DFT results

revPBE gives a (111)-oriented surface of face-centered cubic Ru (thickness t = 10.9 Å) (remark: doubtful: it includes the strain energy of another functional's geometry) a surface formation energy of 2.16 J/m2.